Calculated properties

NaAgGa$_{2}$S$_{4}$ (sodium silver gallium sulfide) (I$\bar{4}$), point defect v$_{\mathrm{Ga}}^{0}$ (site 2 of 2), 32-atom cell, from the pure elements | WC (remark: doubtful: it includes the strain energy of another functional's geometry) | E$_{form}$: 4.62 eV
Ru, point defect v$_{\mathrm{Ru}}^{0}$, 36-atom cell, from the pure elements | DFT-r2SCAN | E$_{form}$: 2.84 eV
Au2CuSn3 (P312), neutral Cu-on-Au antisite (next to 2 Cu and 6 Sn), 36-atom cell, from the pure elements | DFT-PBEsol | E$_{form}$: 0.29 eV
Ba$_{2}$SrHf$_{2}$O$_{7}$ (barium strontium hafnium oxide) (I4/mmm), point defect v$_{\mathrm{Ba}}^{0}$, 24-atom cell, from the pure elements | DFT-PBEsol | E$_{form}$: 8.47 eV
NbGe2 (P6422), neutral Nb-on-Ge antisite, 27-atom cell, Ge-rich | DFT-PBEsol | E$_{form}$: 2.86 eV
Rh2AgZn3 (Cmmm), neutral Zn vacancy (14-fold site), 24-atom cell, from the pure elements | vdW-DF3-opt1 (remark: doubtful: it includes the strain energy of another functional's geometry) | E$_{form}$: 2.30 eV
Ga$_{3}$Al$_{3}$N$_{5}$As (P3m1), point defect F$_{\mathrm{i}}^{0}$, 48-atom cell, from the pure elements | DFT-r2SCAN | E$_{form}$: -3.93 eV
BePbZn$_{6}$S$_{8}$ (beryllium lead zinc sulfide) (Cm), point defect Be$_{\mathrm{Zn}}^{0}$ (site 1 of 6), 32-atom cell, from the pure elements | DFT-HSE06 (remark: doubtful: it includes the strain energy of another functional's geometry) | E$_{form}$: 0.02 eV
Zr-Fe-Ga compound ZrFe$_{5}$Ga$_{7}$ (C2), point defect v$_{\mathrm{Ga}}^{0}$ (next to 4 Fe and 6 Ga), 26-atom cell, from the pure elements | DFT-HSE06 (remark: doubtful: it includes the strain energy of another functional's geometry) | E$_{form}$: 1.09 eV
HfTa$_{2}$C$_{2}$ (hafnium tantalum carbide) (Immm), point defect Ta$_{\mathrm{Hf}}^{0}$, 35-atom cell, from the pure elements | r²SCAN+SOC (remark: doubtful: it includes the strain energy of another functional's geometry) | E$_{form}$: 0.82 eV
CoNi2Cu5 (Pm), neutral Ni-on-Cu antisite (next to 11 Cu and 1 Ni), 32-atom cell, from the pure elements | DFT-r2SCAN | E$_{form}$: 0.14 eV
In$_{3}$Al$_{2}$P$_{5}$ (indium aluminum phosphide) (Cm), point defect Al$_{\mathrm{In}}^{0}$ (site 2 of 3), 30-atom cell, from the pure elements | r²SCAN+D3(BJ) | E$_{form}$: -0.66 eV